Calculated properties

Formula & Symmetry & Case & Theory & Remark & Result \\
\hline
gaseous SiH2ClCH2CH3 & - & - & ωB97X-D3(BJ) & - & μ_tot 1.96 D \\
monoclinic ZrO2 & - & Cu_{Zr}, charge -2, spin 1/2, about C1 symmetry, nucleus: O with 1 Cu at 1.91 Å and 2 Zr at 1.99 to 2.11 Å, 1.91 Å from the atom with the most spin & r²SCAN on HSE06 geometries & - & CQ(¹⁷O) -2.74 MHz; site spin magnetisation (Voronoi-cell integration) 0.072 electrons \\
homogeneous gas-phase protolytic reaction between TiBr4 and CH3OH producing Ti(CH3O)Br3 and HBr & - & - & transition-state theory with Eckart tunneling on r²SCAN-D4//ωB97X-D3(BJ) & the same calculation in ωB97M-V missed its lab check on rates & log10 rate constant (cm3 molecule-1 s-1, 100 °C, high-P limit) -15.4; log10 rate constant (cm3 molecule-1 s-1, 200 °C, high-P limit) -15.0; log10 rate constant (cm3 molecule-1 s-1, 300 °C, high-P limit) -14.8; log10 rate constant (cm3 molecule-1 s-1, 400 °C, high-P limit) -14.5 \\
reaction of adsorbed cyclo[CH(O)CH2CH2CHCHCH] with adsorbed O to adsorbed cyclo[CH(O)CH2CHCHCHCH] and OH on Rh(111) & - & - & RPBE//rev-vdW-DF2 & not checked against measurements & reaction energy E_rxn, non-interacting separate adsorbates 0.30 eV \\
tetragonal TaP & I4_1md & freestanding 0.41-nm-diameter nanowire oriented along the [110] direction, 4 atoms per unit cell, composition Ta2P2, T = 300 K, transport along the wire axis & r2SCAN & not checked against measurements; magnetic here, unlike the bulk, perhaps spuriously & ballistic conductance at E − EF = -0.2 eV 1.26 G₀; ballistic conductance at E − EF = -0.1 eV 1.89 G₀; ballistic conductance at E − EF = +0.1 eV 2.00 G₀; ballistic conductance at E − EF = +0.2 eV 2.01 G₀ \\
near-interface Si DB (three O back bonds) in nitrided SiO2 on Si(110) & - & 6.1 Å into the amorphous SiO2 from interface 1, total charge 0, reaction: Si• + H2 → Si-H + H & r²SCAN+rVV10 & one path at one site in one model; the same calculation in HSE06 missed its lab check & energy barrier from the initial state to the transition state 0.46 eV; barrier height for the reverse reaction 0.07 eV; reaction energy ΔEr (EFS − EIS) 0.39 eV \\
hydroxylated monoclinic HfO2 (-111) facet with 2.3 terminal OH and 2.3 μ-OH groups per nm² & - & O atom (in C12H27HfO3; bonded to C and Hf) of the adsorbed product of the step O-H* + Hf(OtBu)4 → O-Hf(OtBu)3* + tBuOH, adsorbed at an areal density of 0.76/nm² & HSE06 ΔSCF on r²SCAN+rVV10 geometries & not checked against measurements; the product may have lower forms & core-level O 1s binding-energy shift (relative to O bonded to C and Hf in gaseous Hf(OtBu)4) -0.08 eV \\
isolated neutral Mn–Ba diatomic system & - & lowest-energy electronic solution found, classical scattering integral over the repulsive part of the pair potential, energy as ECM & scalar-relativistic PBE0 & not checked against measurements & momentum-transport cross section for collisions at 100 eV 4.32 Å²; momentum-transport cross section for collisions at 300 eV 2.74 Å²; momentum-transport cross section for collisions at 1000 eV 1.50 Å²; momentum-transport cross section for collisions at 3000 eV 0.793 Å² \\
polar orthorhombic HfO2 (space group Pca2_1) with 6.25% of the cations replaced by Sc and 6.25% by Ta & - & cell relaxed to zero stress, single Hf28Sc2Ta2O64 SQS, all units switched together via the tetragonal structure & PBEsol & the same calculation in r2SCAN+rVV10 missed its lab check; real films switch at far lower fields & intrinsic coercive field from the maximum slope of the switching path, forward 17.4 MV/cm; intrinsic coercive field from the maximum slope of the switching path, backward 19.1 MV/cm \\
a-Si3N4 with 4.3 NH2/nm² and 4.3 NH/nm² & - & reaction [C2H2N3]* + HfCp(NMe2)3 → NMe2* + [C2H2N3]Hf(C5H5)(NMe2)2 (HfCp(NMe2)3 = (cyclopentadienyl)tris(dimethylamido)hafnium) at a full inhibitor layer of 1,2,4-triazole (bound by triazole + NH2* → C2H2N3* + NH3; 3.4 per nm²), in-plane cell area 1.16 nm², pressure of the gas 10 Pa & transition-state theory on HSE06-D3(BJ)//r²SCAN+rVV10 & not checked against measurements; from a constrained structure, not a true saddle; its edge-sharing tetrahedra may be unusually reactive; one patch of a glass that a learned potential made; the slab has a lower form; with estimated vibrations & log10 of the rate constant from the adsorbed state in s⁻¹ at 250 °C 2.4 \\
4H-SiC(0001) with one Si–H bond at every outermost Si atom & - & band of the antisymmetric Si-C stretch of CH3 bonded to Si (mixed with the rock of CH3 bonded to Si; 2 modes per cell) at the reacting site after the step Si-H* + SiMe3(NMe2) → Si-SiMe3* + HNMe2, computational cell 1.0 nm² in area & PBEsol & the product may have lower forms & average bond length for the stretching mode 1.885 Å \\
amorphous SiO2 with 4.1 OH per nm² & - & reaction (O)2HfCl2* + H2O → (O)2HfCl(OH)* + HCl (co-reactant's ligand exchange; following O-H* + HfCl4 → O-HfCl3* + HCl and then O-H* + O-HfCl3* → (O)2HfCl2* + HCl; the grafted Hf is bonded to two O and one OH of the surface), 1.45 nm² cell & HSE06-D3(BJ)//r²SCAN+rVV10 & r2SCAN+rVV10 missed its lab check on barriers; no saddle was found; one patch of a glass that a learned potential made & Ea from the adsorbed state 1.47 eV \\